We ran PBEsol+SOC on Al6OsReU4 in P-3m1, No. 164 (+4.5% axial strain along [0001] at fixed cross-section) and found that its magnetic moment is 0.6 μB per atom.